| formula | space group | theory | calculated energy gap [eV] |
|---|---|---|---|
| orthorhombic AgSbSe | Pnma, no. 62 | HSE06 | 0.63 |
| tetragonal Nb₅Pd₂ | I4/mmm, no. 139 | r²SCAN+rVV10 | 0.00 |